Calculated properties

hydroxylated monoclinic HfO2(-111) surface (2.3 terminal OH/nm², 2.3 bridging OH/nm²), surface Hf atom (bonded to 6 O, and to Br of the adsorbate; 1.6 Å below the adsorbate-free surface's top heavy atom; one of 3 alike) beside reacted SiBr4 (split into Br3Si (on Hf and O) and Br (on Hf)), surface coverage 0.76 nm⁻² by HSE06 ΔSCF on r2SCAN+rVV10 geometries (remark: its lab check passed, but had no case like this; its calibration, in a metal, may not carry over; other products may be lower; less sure for a transition metal in a compound) -> Hf 4f7/2 binding energy (referenced to the vacuum level of the adsorbate-free surface, calibrated to one measured line) 21.61 eV